First-principles data

AlLuSi (Cmcm, #63), neutral lutetium antisite on the aluminum site, 36-site supercell
functional: PBEsol
density of states within about 0.4 eV of the Fermi energy: 0.348 states/eV per atom

Ga4Se3S (Pmc21)
functional: rVV10
harmonic average of the effective mass of holes over crystal directions: 0.185 m_0
modulus of rigidity (Hill average): 17.58 GPa
Young's modulus (Voigt–Reuss–Hill average): 44.58 GPa
ν (Hill average): 0.268

(1 0 0) MnLi<sub>2</sub>TeO<sub>6</sub> surface (C2, #5), 9.5 Å thin film
functional: r2SCAN
VBM depth below vacuum: 6.80 eV

Al<sub>2</sub>Ga<sub>2</sub>La (I4/mmm, #139), substitutional germanium impurity at the aluminum site, Ge doping level: 10%
functional: r2SCAN
density of states within about 0.4 eV of the Fermi energy: 0.411 states/eV per atom

Ba4PdP2 (I-42d), Co substituting for Pd, 1 in 4
functional: LDA
remark: doubtful
M<sub>tot</sub> per cell: 1.026 μ_B

(1 1 0) Pd<sub>5</sub>Hf<sub>3</sub> surface (P4/mmm, #123), 9.6 Å thin film
functional: r2SCAN
vacuum work function: 4.21 eV

Pt4AgZn5 (P4/mmm)
functional: PBEsol
bulk elastic modulus: 175 GPa

(1 0 0) Fe<sub>2</sub>CeP<sub>2</sub> surface (I4/mmm, #139), 5.7 Å thin film
functional: MACE-MPA-0 (machine-learned potential)
surface energy σ: 1.81 J m⁻²

Hg2SiS4 (I-4), neutral S vacancy, 35-atom cell
functional: DD-PBE0
calculated largest spacing between adjacent energy levels near the Fermi level: 2.430 eV
calculated gap between the highest occupied and lowest unoccupied levels: 2.430 eV

Co2GaGe2 (P-3m1)
functional: r2SCAN
formation energy per atom: -0.08 eV/atom

(1 0 0) SnTi<sub>5</sub> surface (Cmmm, #65), 6.0 Å thin film
functional: SOGGA
calculated bandgap: 0.00 eV

A15 AuTi<sub>3</sub>, substitutional chromium impurity at the gold site, 1 out of 8
functional: PBEsol
substitutional energy: 2.18 eV